Calculated properties

When NiRuSi4 (R-3m) is calculated with GGA-PBE, the volume is 14.3 Å³ per atom.